First-principles data

crystal & symmetry & system & method & result \\
\hline
K2Sn2Se5 & C2/c & - & r2SCAN & lattice constant a 11.67 Å; lattice constant b 8.230 Å; lattice constant c 12.09 Å; density 4.282 g/cm³; mean distance to the nearest neighbour 2.725 Å; β of the conventional cell 108.3 ° \\
TaAu$_{3}$S$_{2}$Te$_{2}$ & Cmm2 & under biaxial strain of -2.4% in the (010) plane & r2SCAN & calculated smallest direct gap 1.343 eV \\